1. the reactant complex of the gas-phase protolysis InF3 + HCOOH → In(HCOO)F2 + HF, singlet: PBE0-D3(BJ)//ωB97X-D3(BJ) (remark: not checked against measurements) enthalpy at 298 K relative to the separated reactants -142.2 kJ/mol
2. gaseous CFCl, name: chlorofluoromethylene: r2SCAN-D4//ωB97X-D3(BJ) (remark: not checked against measurements) vertical electron affinity 0.70 eV, anion vertical detachment energy 1.70 eV